Computed values

Formula  Case  Method  Remark  Result
the gas-phase reaction Al(iPr-amd)I2 → Al(CH3)I2 + CH3CH(CH3)NC(CH3)NCHCH3  iPr-amd: N,N'-diisopropylacetamidinate  r2SCAN-D4//PBE0-D3(BJ)  the same calculation in ωB97M-V missed its lab check on main-group barriers; the saddle lies below the separated products; a bond opens before this saddle, over an unknown barrier  activation enthalpy at 298 K (one step) 247.6 kJ/mol
gas-phase reaction As(vinyl)3 → AsH(vinyl)2 + C2H2  -  r2SCAN-D4//PBE0-D3(BJ)  not checked against measurements  activation enthalpy at 298 K (one step) 326.8 kJ/mol
MoO₂Br₂ + H₂O₂ → MoO₂(OOH)Br + HBr (gas-phase protonolysis)  -  PW6B95-D3(BJ)//ωB97X-D3(BJ)  the same calculation in ωB97M-V missed its lab check on activation energies  activation enthalpy at 298 K (from separated reactants, singlet path) 44.2 kJ/mol
gas-phase protolytic ligand exchange between WF₆ and (CH₃)₃CNH₂ forming W((CH₃)₃CNH)F₅ and HF  -  PW6B95-D3(BJ)//ωB97X-D3(BJ)  the same calculation in ωB97M-V missed its lab check on activation energies  activation enthalpy at 298 K (from separated reactants, singlet path) 86.0 kJ/mol
gas-phase reaction MoOCl4 + Si(OH)2(OSiH3)2 → Mo(OSi(OH)(OSiH3)2)(OH)Cl4  second reactant: a molecular model of a geminal silanol; surface modeled: silica  PBE0-D3(BJ)//ωB97X-D3(BJ) (ωB97X-V for some structures)  not checked against measurements  activation enthalpy at 298 K (from separated reactants, singlet path) 81.9 kJ/mol
gas-phase reaction GeH3(NEtMe) → GeH2 + HNEtMe  -  CCSD(T)//PBE0-D3(BJ)  not checked against measurements  activation enthalpy at 298 K (one step) 213.2 kJ/mol
gas-phase reaction Nb(NtBu)(OiPr)3 → Nb(NtBu)(OH)(OiPr)2 + propene  -  ωB97M(2)//PBE0-D3(BJ)  not checked against measurements  activation enthalpy at 298 K (one step) 261.3 kJ/mol
gas-phase reaction Zr(NMe2)(OMe)3 → ZrH(OMe)3 + MeN=CH2  -  CCSD(T)//PBE0-D3(BJ)  not checked against measurements; the saddle lies below the separated products  activation enthalpy at 298 K (one step) 169.6 kJ/mol
gas-phase reaction Hf(OMe)4 + NH3 → Hf(NH2)(OMe)3 + MeOH  -  PBE0-D3(BJ)  not checked against measurements; the saddle lies below the separated products; the barrier from the reactants' complex may be much higher  activation enthalpy at 298 K (one step, from separated reactants) 30.4 kJ/mol; activation entropy at 298 K and 1 bar (one step, from separated reactants) -144 J/(mol K)
gas-phase reaction SeH(vinyl) → Se + C2H4  -  r2SCAN-D4//PBE0-D3(BJ)  not checked against measurements; the saddle lies below the separated products; the products need a change of spin  activation enthalpy at 298 K (one step) 162.7 kJ/mol
gas-phase reaction GaI3 + H2O → GaI2(OH) + HI  -  ωB97M(2)//PBE0-D3(BJ)  not checked against measurements; the saddle lies below the separated products; the barrier from the reactants' complex may be much higher  activation enthalpy at 298 K (one step, from separated reactants) 56.9 kJ/mol
the gas-phase reaction AlMe2(NHEt) → AlHMe2 + HN=CHMe  -  r2SCAN-D4//PBE0-D3(BJ)  not checked against measurements; the saddle lies below the separated products  activation enthalpy at 298 K (one step) 127.6 kJ/mol